Simulation summary

rev-vdW-DF2 gives CH$_3$CHOH on Ru(0001) with 11.8 preadsorbed F atoms per nm² (1.02 nm² cell) (remark: includes a transfer of charge that depends on the cell, and is probably overstated) a net Bader charge on the adsorbate of 0.86 e, a work function change on adsorption of -1.89 eV and a highest harmonic wavenumber of the adsorbate of 3079 cm-1.
rev-vdW-DF2 gives HI adsorbed on Mo(110) precovered with 2.7 CH2CHCH2 per nm² (1.12 nm² cell) a net Bader charge on the adsorbate of -0.27 e, a work function change on adsorption of 0.03 eV and a highest harmonic wavenumber of the adsorbate of 1176 cm-1.